DFT results

rev-vdW-DF2 gives a layer of adsorbed SiH on Ni/Si-terminated NiSi(010) (lattice parameters b < a < c) (1.16 nm² cell) (remark: not checked against measurements) a mean reaction energy per adsorbate for forming the adlayer from SiH4(g) and H2(g), at 0.9 nm⁻² of -0.85 eV, a mean reaction energy per adsorbate for forming the adlayer from SiH4(g) and H2(g), at 6.9 nm⁻² of -0.99 eV and a mean reaction energy per adsorbate for forming the adlayer from SiH4(g) and H2(g), at 13.9 nm⁻² of -0.47 eV.

DD-r2SCAN gives As_O in monoclinic HfO2 (P2_1/c) (on the O site with 3 Hf neighbours at a mean 2.08 Å, net spin 1 μB at charge 0 and 0 μB at charge -1) (remark: one charge is never the lowest (negative U); such values missed their lab check) a vertical emission energy for recombination of a conduction band electron with the defect in charge state 0 of 1.66 eV and a vertical optical ionization energy, electron to the conduction band, initial charge state -1 of 3.58 eV.